First-principles data

According to HSE06, AlIn2Sb3 in Fmmm (remark: doubtful: the cells may differ in a second way, such as a distortion that only some of them made, so their differences needn't come from the stated change) has a near-Fermi-level density of states (DOS, window half-width ≈ 0.4 eV) of 0.458 states/eV per atom.
According to HSE06, NiIrSr2 in R3m (remark: doubtful: it includes the strain energy of another functional's geometry) has a formation energy of -0.16 eV per atom.
At the HISS level, ordered Ta0.5Nb0.5Ni2 in P-3m1 shows a near-Fermi-level density of states (DOS, window half-width ≈ 0.4 eV) of 0.890 states/eV per atom.
At the r2SCAN level, InNb3O9 in P6mm shows a formation energy of -2.35 eV per atom.
At the PBEsol level, Pt2NdSiGe in I4mm (+2.4% shear strain between [001] and [100]) (remark: doubtful: the average over energy may be far from the value at the Fermi level itself, and can even change the other way) shows a near-Fermi-level density of states (DOS, window half-width ≈ 0.2 eV) of 1.572 states/eV per atom.
According to PBEsol, PbTi4SiN2 in P-6m2 (on the lattice of Ti4SnSiN2) has an incompressibility of 179 GPa.
According to HSE06+D3, ScSiS3 in R-3 (on the lattice of ScSiSe3) has a computed minimum direct band gap of 2.288 eV.
At the r2SCAN level, Cu2MgSiSSe3 in Cm (+1.6% biaxial strain in the (001) plane, other dimensions held) shows an effective mass of electrons of 0.18 mₑ.